Simulation summary

We ran PBEsol on ordered Mg<sub>0.2</sub>Cd<sub>0.8</sub>O [I-4] and found that its incompressibility is 108 GPa.
When La<sub>7</sub>LuSi<sub>8</sub>O<sub>28</sub> [P1] is calculated with PBEsol, the incompressibility is 117 GPa.
We ran MACE-MPA-0 (machine-learned potential) on Sr<sub>4</sub>SiGeO<sub>8</sub> [F222] and found that its incompressibility is 82 GPa.
We ran SevenNet-0 (machine-learned potential) on ScInSe2 [R-3m] and found that its incompressibility is 38 GPa.